DFT results

## intermediate of the gas-phase oxidative addition Ir(Me-amd)(CO) + CH4 → IrH(Me-amd)(CH3)(CO), singlet, with both the old and the new bonds; Me-amd: N,N'-dimethylacetamidinate
PBE0-D3(BJ)//ωB97X-D3(BJ) results
remark: not checked against measurements
relative enthalpy ΔH at 298 K (isolated reactants taken as zero): -74.9 kJ mol⁻¹

## amorphous In-Ga oxide (In:Ga = 1:2), In atom (with a share of the trapped electrons; neighbours O at 2.11, 2.22, 2.31 and 2.45 Å; nearest metal Ga at 2.69 Å; 3.39 Å from the defect) at interstitial H (charge -1; as a hydroxyl; nearest metals Ga at 2.4 Å, Ga at 2.5 Å, Ga at 2.7 Å, Ga at 2.8 Å and In at 3.2 Å)
HSE06 ΔSCF on r2SCAN geometries results
remark: not checked against measurements; a learned potential made the glass; it may ionize in a larger cell; metals trap two of the electrons, and in HSE06 such forms are almost never as stable as charge +1; without the cell's charged background, about 0.2 eV higher per unit of positive charge
E_B(In 3d) − ⟨E_B(In 3d, defect-free film)⟩: -0.90 eV

## 4H-SiC, (Ga_{Si} + C_{i}) complex, 4H polytype, charge 0, spin 1/2, on the quasi-cubic site of Si, about Cs symmetry, nucleus: Si with 4 C at 1.86 to 1.90 Å, 3.27 Å from the atom with the most spin, mean of 2 alike
DD-PBE0 on HSE06 geometries results
remark: rough, as it's sensitive to the k-mesh; the isotropic part lacks core polarization
isotropic part of the ²⁹Si hyperfine tensor: -12.1 MHz
anisotropic part b of the silicon-29 hyperfine interaction (where A∥ = a + 2b): -0.18 MHz

## Ga-Zn-O in the amorphous phase (Ga:Zn at. ratio 1:5), Ga atom (bonded to 4 O at 1.83 to 1.91 Å), defect-free, quenched sample 4
HSE06 on r2SCAN geometries results
remark: such values missed their lab check; a learned potential made the glass
nuclear quadrupole coupling constant C_Q of ⁷¹Ga: 16.9 MHz

## Ni2Al3 [P-3m1], interstitial P, most stable site, P takes a site of Al and pushes that atom out, P next to 6 Ni and 4 Al, host Al displaced off the lattice sites
DFT (r2SCAN) results
ħω_min of the three P normal modes (frozen host): 24 meV
P vibrational energy ħω (middle of three modes, frozen host lattice): 39 meV
highest P vibrational frequency ħω in the rigid-lattice approximation: 39 meV

## amorphous Ga-Zn oxide (Ga:Zn = 1:1), O atom (neighbours Ga at 1.83 Å (which has 4 O), Zn at 1.97 Å (4 O), Zn at 2.03 Å (5 O)), defect-free, quenched sample 8, rearranged to a lower form, 1 eV broadening, energy scale calibrated to ZnO's measured peak
r2SCAN with half a core hole results
remark: such values missed their lab check; a learned potential made the glass
onset energy of the oxygen K-edge NEXAFS spectrum at the 0.25 Mb level: 531.69 eV
centre of gravity of the oxygen K-edge X-ray absorption spectrum over 528–548 eV: 538.73 eV
O K-edge XANES peak energy (peak 1 of 4): 534.1 eV
O K-edge NEXAFS peak energy (2nd peak out of 4): 535.8 eV
energy of the 3rd of 4 absorption maxima at the oxygen K edge: 538.2 eV
energy position of peak 4 of 4 in the O K-edge X-ray absorption near-edge structure: 541.3 eV

## clean Ag(111) surface, surface Ag atom (bonded to 9 Ag, and to C of the adsorbate; 0.1 Å above the adsorbate-free surface's top heavy atom) beside the adsorbed product of the step ZnEt2 → ZnEt* + Et*, coverage 0.87 per nm²
r2SCAN+rVV10 results
remark: the product may have lower forms
shortest Ag-Ag bond distance: 2.87 Å
largest bonded Ag–Ag distance: 2.97 Å
interatomic distance of the Ag-C bond (substrate to adsorbate): 2.21 Å

## amorphous In-Ga-Zn-O (In:Ga:Zn = 2:3:1), O atom (bonded to 3 In and 1 Zn; 3.40 Å from the defect) at interstitial H (charge -1; as H on metal; nearest metals In at 1.9 Å, In at 2.0 Å, Ga at 2.7 Å, In at 3.1 Å and Zn at 3.2 Å)
DFT (r2SCAN) results
remark: such values missed their lab check; a learned potential made the glass; usually not the lowest form at this charge; includes a lasting rearrangement of the glass; the sign means little, as η is near 1
¹⁷O C_Q: -2.00 MHz
η (EFG): 0.90

## Ni3Si [Pm-3m], L12 structure, in tension along [111], other stresses relaxed
DFT (r2SCAN) results
smallest Christoffel matrix eigenvalue ρv² over all directions at 5% tensile strain: 60.8 GPa
smallest Christoffel matrix eigenvalue ρv² over all directions at 7.5% tensile strain: 46.6 GPa

## reaction Al(N(CH3)2)2(dmap)* → Al(N(CH3)2)(dmap)* + N(CH3)2* on Al/Cu-terminated η2-CuAl(001) (axes b < c < a), dmap: 1-dimethylamino-2-propoxide
rev-vdW-DF2 results
r(Al···N) of the scissile bond in the transition structure: 3.42 Å
imaginary frequency of the transition state (magnitude, rigid slab): 61 1/cm
net charge on the adsorbate at the saddle point (Bader partitioning): -1.61 e
change in forward activation energy on including zero-point energy: -0.08 eV

## amorphous In-Ga-Zn oxide (In:Ga:Zn = 1:1:4), hydroxyl's O at an O vacancy holding two H (charge +2)
LAK ΔSCF on r2SCAN geometries results
remark: a learned potential made the glass; some sites aren't minima in HSE06
1-standard-deviation spread of the O 1s XPS chemical shift over 6 sites: 0.46 eV

## AbA-BcB-AbA-BcB-CaC-AbA-stacked 6L WSe2, sites lettered from the bottom, anions in capitals
rev-vdW-DF2 results
remark: not checked against measurements
a (fixed at the monolayer value): 3.299 Å
electrostatic potential step Δφ across the slab (vacuum above minus below): -160.2 mV
out-of-plane 2D polarization (positive upward): -1.418 pC/m

## hexagonal MoTe2, point defect Be_{Mo}
r2SCAN+rVV10 with HSE06 band edges results
remark: not converged with the cell's size
(+/0) donor level above the valence band: 0.22 eV
(+/0) donor level below the conduction band: 0.97 eV

## amorphous InGaZnO4 cooled from the melt at 270 K/ps, O atom (bonded to 2 In, 1 Ga and 1 Zn; 3.98 Å from the defect) at an O vacancy holding one H (charge -1; as H on metal; the missing O was bonded to 1 In, 1 Ga and 2 Zn; nearest metals Ga at 1.7 Å, Zn at 1.9 Å, In at 2.1 Å, Zn at 2.2 Å and Zn at 3.4 Å)
DFT (r2SCAN) results
remark: such values missed their lab check; a learned potential made the glass; metals trap two of the electrons, and in HSE06 such forms are almost never as stable as charge +1; the sign means little, as η is near 1
¹⁷O C_Q: 2.85 MHz
η (EFG): 0.94

## a 5-atom Ti cluster on Rh(111), lowest flat-lying form
DFT (PBEsol) results
shortest Ti-Ti internuclear distance in the cluster: 3.06 Å
shortest distance to a surface Rh atom: 2.16 Å
Bader charge transfer from the cluster to the support (positive when the cluster loses electrons): 4.63 e
net Hirshfeld spin moment of the cluster: 0.0 Bohr magnetons
cluster adhesion energy referenced to the unrelaxed gas-phase cluster in its supported shape (positive means bound): 24.51 eV

## polar orthorhombic (Pca21) ZrO2 with Ba on 6.25% of the cation sites and compensating vacancies on 3.12% of the O sites, clamped to the polar phase's (001) plane at -2% biaxial strain, in its own lowest orientation, one quasi-random Zr30Ba2O62 cell
r2SCAN+rVV10 results
cell volume normalised by the number of cation sites: 34.43 Å³
σ_∥ (mean in-plane stress, tensile positive): -0.9 GPa